We ran MACE-MPA-0+D3(BJ) (machine-learned potential) on As₄Ir₄S₃Te (space group R3, #146) and found that its lowest optical phonon frequency at Γ (imaginary shown as negative) is 105.9 1/cm.
When BaIO₆Sc (space group P312, #149) is calculated with SevenNet-0 (machine-learned potential), the lowest optical phonon frequency at Γ (imaginary shown as negative) is 85.49 1/cm.
We ran DFT-LDA on a sheet of Br₂Cd (uniaxial strain of -1% in the sheet plane, transverse to the shortest primitive vector) and found that its lowest optical phonon frequency at Γ (imaginary shown as negative) is 79.95 1/cm.
We ran optB88-vdW on LaS₂Tl (space group R-3m, #166) and found that its lowest optical phonon frequency at Γ (imaginary shown as negative) is 41.97 1/cm.
We ran PET-OMat-S (machine-learned potential) on CaPt2ZnSn (space group P4/nmm) and found that its lowest optical phonon frequency at Γ (imaginary shown as negative) is 37.44 1/cm.
When Sc₃Y₄ (space group I4/mmm, #139) is calculated with PET-OMat-S (machine-learned potential), the lowest optical phonon frequency at Γ (imaginary shown as negative) is 48.35 1/cm.
When C₃In₃Sc (space group P6₃/mmc, #194) is calculated with r2SCAN meta-GGA, the lowest optical phonon frequency at Γ (imaginary shown as negative) is 51.91 1/cm.
We ran r2SCAN meta-GGA on TaCo3Al2 (space group P4/mmm) and found that its lowest optical phonon frequency at Γ (imaginary shown as negative) is 118.2 1/cm.
We ran MACE-MPA-0+D3(BJ) (machine-learned potential) on K2O8IBr (space group I-4m2) and found that its lowest optical phonon frequency at Γ (imaginary shown as negative) is -89.49 1/cm.
We ran PET-OMat-S (machine-learned potential) on CrTi₈ (space group I4/mmm, #139) and found that its lowest optical phonon frequency at Γ (imaginary shown as negative) is -76.15 1/cm.
When Ta4Ru5Al (space group P4/mmm) is calculated with PET-OMat-S (machine-learned potential), the lowest optical phonon frequency at Γ (imaginary shown as negative) is -52.55 1/cm.
We ran SevenNet-0 (machine-learned potential) on Ba2La2O5 (space group P4/mmm) and found that its lowest optical phonon frequency at Γ (imaginary shown as negative) is -113.5 1/cm.
We ran DFT (PBEsol) on Ag₂Ni₇ (space group P-62m, #189) and found that its lowest optical phonon frequency at Γ (imaginary shown as negative) is 20.71 1/cm.
When C₁₀H₁₂N₂ (space group Cc, #9) (at p = 0.5 GPa) is calculated with r²SCAN+D3(BJ), the lowest optical phonon frequency at Γ (imaginary shown as negative) is 41.68 1/cm.
When YRhH6 (space group R-3m) is calculated with DFT (PBEsol), the lowest optical phonon frequency at Γ (imaginary shown as negative) is 76.28 1/cm.
We ran MACE-MPA-0 (machine-learned potential) on SrMg2P2O8 (space group R-3) and found that its lowest optical phonon frequency at Γ (imaginary shown as negative) is 47.70 1/cm.